[DFT-r2SCAN] 4H-SiC [P63mc], O on C's site next to O on C's site, 4H polytype, charge 0, on the C site with 4 Si at 1.88 to 1.90 Å (remark: such values missed their lab check): initial-state ΔBE(C 1s) vs. defect-free crystal (single atom at r = 2.6 Å from defect center) = -0.26 eV, initial-state ΔBE(C 1s) vs. defect-free crystal (single atom at r = 2.8 Å from defect center) = -0.24 eV, initial-state ΔBE(C 1s) vs. defect-free crystal (single atom at r = 3.3 Å from defect center) = 0.05 eV, initial-state ΔBE(C 1s) vs. defect-free crystal (single atom at r = 3.8 Å from defect center) = 0.34 eV, initial-state ΔBE(C 1s) vs. defect-free crystal (single atom at r = 3.9 Å from defect center) = 0.06 eV, initial-state ΔBE(C 1s) vs. defect-free crystal (single atom at r = 4.0 Å from defect center) = 0.32 eV
[DFT-r2SCAN] C [Fd-3m], Si on C's site next to interstitial C, charge -2 (remark: such values missed their lab check): initial-state ΔBE(C 1s) vs. defect-free crystal (single atom at r = 1.0 Å from defect center) = -4.76 eV, C 1s binding energy shift from the defect-free crystal in the initial-state approximation, for one atom 1.2 Å from the defect centre (lower value of 2 site types at this distance) = -6.78 eV, C 1s BE(defective) − BE(pristine), initial state only, single atom, higher-valued of 2 kinds of site at 1.2 Å from the defect centre = -5.74 eV, initial-state C 1s core-level shift (CLS) in binding energy vs. pristine bulk, mean over 2 atoms 2.1 Å from the defect centre = -2.02 eV, initial-state C 1s core-level shift (CLS) in binding energy vs. pristine bulk, mean over 2 atoms 2.2 Å from the defect centre = -2.49 eV, initial-state C 1s core-level shift (CLS) in binding energy vs. pristine bulk, mean over 2 atoms 2.4 Å from the defect centre = -3.08 eV